DFT results

| Crystal | Case | Theory | Remark | out-of-plane IR intensity per cell [km/mol] |
|---|---|---|---|---|
| alpha-cristobalite SiO<sub>2</sub> (101) surface carrying 4.9 × 10¹⁴ single silanols/cm² | band of the Si-O stretch of O bonded to Ru and Si (one mode per cell) at the reacting site after the step O-Ru(C5H5)* + H2O → O-Ru(OH)* + CpH (earlier: RuCp2 binds at O-H and loses Cp as CpH), slab model with a cell area of 1.6 nm² | PBEsol | not checked against measurements; the product may have lower forms | 97 |